First-principles data

bare CoSi2(111), ending in a Si-Co-Si trilayer, surface Co atom (bonded to 7 Si, and to Si of the adsorbate; 0.5 Å below the adsorbate-free surface's top heavy atom) beside intact adsorbed SiCl2, coverage 0.91 per nm²
functional: r2SCAN ΔSCF on r2SCAN+rVV10 geometries
remark: its lab check passed, but had no case like this
core-level Co 2p3/2 binding-energy shift (relative to the substrate's own line): 0.02 eV
initial-state part of the Co 2p3/2 shift (relative to the substrate's own line): 0.13 eV
final-state (screening) part of the Co 2p3/2 shift (relative to the substrate's own line): -0.11 eV

extra Co atom in amorphous hydrogenated SiC (SiC:H) containing 42% H, averaged over the lowest-energy site in each cell
functional: DFT (r2SCAN)
remark: not checked against measurements; the glass is a bond-switching model
transition level above valence band (+1/0): 0.74 eV
transition level above valence band (0/-1): 1.77 eV

α-PbO2-type TiO2 with 2 Sc and 2 Sb both substituting for Ti per 8 formula units, space group C2/c, lowest-energy configuration sampled, fully relaxed at zero pressure
functional: r2SCAN+rVV10
remark: not checked against measurements; the α-PbO2-type cell is partly reconstructed; the α-PbO2-type cell's phonons weren't tested
shortest lattice constant: 4.661 Å
middle lattice constant: 5.016 Å
longest lattice constant: 5.499 Å
volume per formula unit: 32.10 Å³
largest displacement from an ideal site: 0.42 Å

3C-SiC (F-43m) with Bi on 0.926% of the C sites (4.5×10²⁰ cm⁻³), periodic array of neutral dopants, at the undoped r2SCAN lattice, no spin-orbit coupling
functional: LAK on r2SCAN geometries
remark: not checked against measurements
Fermi level above the conduction band edge (undoped host with as many electrons in jellium): 0.296 eV

gaseous MgH(OEt), name: ethoxohydridomagnesium
functional: binary-encounter-Bethe (BEB) theory on Hartree-Fock orbitals with an ωB97M-V threshold
remark: not checked against measurements
total electron-impact ionization cross section at 10 eV: 0.232 Å²
total electron-impact ionization cross section at 12 eV: 1.11 Å²
total electron-impact ionization cross section at 15 eV: 2.41 Å²
total electron-impact ionization cross section at 20 eV: 4.83 Å²
total electron-impact ionization cross section at 30 eV: 8.11 Å²
total electron-impact ionization cross section at 50 eV: 10.6 Å²

monoclinic ZrO2, Vac_O, charge +1, spin 1/2, on the O site with 3 Zr at a mean 2.09 Å, about C1 symmetry, nucleus: Zr with 6 O at 2.05 to 2.17 Å, 4.15 Å from the atom with the most spin
functional: r2SCAN on HSE06 geometries
remark: not checked against measurements
quadrupole coupling eQVzz/h of ⁹¹Zr: -62.9 MHz

the gas-phase dissociative electron attachment e⁻ + Ir(thd)(CO) → Ir(CO)⁻ + thd, thd: 2,2,6,6-tetramethyl-3,5-heptanedionato
functional: PBE0-D3(BJ)//ωB97X-D3(BJ)
remark: not checked against measurements
thermochemical threshold energy at 0 K: 2.52 eV

HfSi2 (Cmcm), hafnium atoms randomly occupying silicon lattice sites, Si-site fraction 9%, overall site fraction 5.9/100, no phonons, direction-averaged
functional: PBEsol + Kubo-Greenwood
remark: not checked against measurements; many defects may have changed form on relaxing; a cell changed shape, which a film might not allow
residual resistivity: 170 μΩ cm
residual resistivity per defect concentration: 29 μΩ cm per % of sites

zinc-blende BAs, P_As, uncharged
functional: r2SCAN + T-matrix and Boltzmann transport
remark: this method missed its lab check
lattice thermal conductivity at 300 K (1e17 defects/cm³): 1440 W/(m K)
lattice thermal conductivity at 300 K (1e18 defects/cm³): 1320 W/(m K)
lattice thermal conductivity at 300 K (1e19 defects/cm³): 788 W/(m K)
lattice thermal conductivity at 300 K (1e20 defects/cm³): 263 W/(m K)
lattice thermal conductivity at 300 K (1e21 defects/cm³): 96.1 W/(m K)

gas-phase DEA reaction SiFClI + e⁻ → SiFI + Cl⁻
functional: B2GP-PLYP-D3(BJ)//ωB97X-D3(BJ)
remark: not checked against measurements
thermochemical threshold energy at 0 K: -0.66 eV

the reaction N2* → 2 N* on Si-terminated tetragonal MoSi2(112) precovered with 16.9 Si per nm², 1.24 nm² cell
functional: optB88-vdW//rev-vdW-DF2
remark: the same calculation in rev-vdW-DF2 missed its lab check on clean surfaces' barriers; the layer has a lower arrangement that the search missed; the surface itself rearranges; counts from the reactant's rearranged layer
energy of the transition state relative to the gas-phase reactant: 0.36 eV
energy of the transition state less that on the clean surface, both relative to the gas: -0.53 eV

alpha-Al2O3, C_O-Ga_Al complex, charge -2, C1 symmetry, local vibrational mode: the highest of 2
functional: PBEsol at r2SCAN's lattice
remark: its lab check passed, but had no case like this; the structure may be metastable in r2SCAN
harmonic wavenumber: 990 cm-1